Computed values

DFT-HSE06 run on Sr-Ga compound SrGa6 (P4/nbm, no. 125), (101) surface plane, slab thickness = 7.2 Å (remark: doubtful: the cells may differ in a second way, such as a distortion that only some of them made, so their differences needn't come from the stated change) finished: work function = 3.79 eV
AM05 run on CoPd2 (Immm), (001) surface, 12.1 Å film (remark: doubtful: it includes the strain energy of another functional's geometry) finished: surface energy = 2.12 J/m²
AM05 run on Ti2InN MAX phase, Ta_Ti center, 1/16 substitution finished: density of states within about 0.4 eV of the Fermi level = 0.524 states/eV per atom
DFT-PBEsol run on BaPd2Al5 (Immm), (010) surface, 7.3 Å film finished: surface energy = 1.25 J/m²
DFT (LDA) run on Sc-Ni-Sn compound ScNiSn (Pnma, no. 62), (100) surface plane, slab thickness = 9.9 Å (remark: doubtful: it includes the strain energy of another functional's geometry) finished: surface energy = 1.91 J/m²
r²SCAN+SOC run on ZrMoN (P4/nmm) finished: volume = 13.5 Å³ per atom
HSE06+D3(BJ) run on 2H-NbS2 (remark: doubtful: the cells may differ in a second way, such as a distortion that only some of them made, so their differences needn't come from the stated change) finished: density of states within about 0.4 eV of the Fermi level = 0.613 states/eV per atom
DFT-r2SCAN run on Sr2MgAg3Bi4 (P-4m2), neutral Ag vacancy (4-fold site), 30-atom cell finished: mean outward shift of the defect site's first shell of neighbours = -0.158 Å, largest shift of a host atom = 0.191 Å
DFT-r2SCAN run on NaAlPO4F (C2/c, no. 15), As_P center, 1/4 substitution finished: substitution energy = 4.00 eV
DFT-r2SCAN run on CrB-type ScSi, W_Sc center, 1/14 substitution finished: lattice constant a = 3.916 Å, lattice constant b = 9.816 Å, lattice constant c = 3.668 Å, mean distance from the doped site to its 7 nearest neighbours = 2.700 Å, change in volume per atom = -2.548 %
DFT-r2SCAN run on titanium iridium germanide Ti2IrGe2 (C2/m, no. 12), Sb_Ge center (4-fold site), 1/12 substitution finished: substitution energy = 1.14 eV
DFT-HSE06 run on chalcopyrite CdGeAs2 (I-42d), Gd substituting for Cd, 1 in 8 (remark: doubtful) finished: net spin moment of the cell = 7.25 μB, largest spin moment on one atom = 6.922 μB
MACE-MPA-0 (machine-learned potential) run on Hf2MnCo3 (R-3m), Ir substituting for Co, 1 in 12 finished: substitution energy = -0.84 eV
AM05 run on Ga5AlN2As4 (Cm) (remark: doubtful: it includes the strain energy of another functional's geometry) finished: formation energy = -0.26 eV per atom
SOGGA run on Cr-Ir compound Cr5Ir (P4/mmm, no. 123), (110) surface plane, slab thickness = 8.0 Å (remark: doubtful) finished: magnetic moment = 0.27 μB per atom
DFT-HSE06 run on BaCuSF (P4/nmm), (100) surface, 16.1 Å film finished: electron affinity = 1.30 eV
DFT-r2SCAN run on CV2 (P-3m1), Cl substituting for C, 1 in 9 finished: density of states within about 0.4 eV of the Fermi level = 0.589 states/eV per atom
PET-OMat-S (machine-learned potential) run on Ir-Rh-Pd compound IrRhPd (P-3m1, no. 164) finished: bulk modulus = 233 GPa
DFT-r2SCAN run on V-Co compound V3Co7 (C2/m, no. 12), (100) surface plane, slab thickness = 6.2 Å (remark: doubtful) finished: magnetic moment = 0.30 μB per atom
DFT-HSE06 run on TaW6Al (P4/mmm), neutral W vacancy (site 1 of 3), 32-atom cell finished: density of states within about 0.4 eV of the Fermi level = 0.531 states/eV per atom
DFT-PBEsol run on titanium palladium germanide Ti2Pd9Ge (P4/mmm, no. 123), Li_Pd center (site 3 of 4), 1/36 substitution finished: substitution energy = 0.55 eV
DFT-PBEsol run on indium gallium aluminum arsenide InGaAl4As6 (Cm, no. 8), V_As^0 center (site 1 of 6), 36 atoms/cell finished: calculated widest gap near the Fermi level = 0.339 eV, calculated gap between filled and empty levels = 0.000 eV
DFT-r2SCAN run on Cd-Y-Au-Ag compound Cd3Y3Au2Ag (P-62m, no. 189) finished: elastic constant C33 = 88.24 GPa, elastic constant C44 = 43.36 GPa, Poisson's ratio (Hill average) = 0.361, longitudinal speed of sound in a polycrystal = 3.614 km/s, transverse speed of sound in a polycrystal = 1.685 km/s, elastic Debye temperature = 199.7 K
HSE12s run on niobium silicide Nb2Si (I4/mcm, no. 140), (101) surface plane, slab thickness = 7.8 Å finished: calculated band gap = 0.00 eV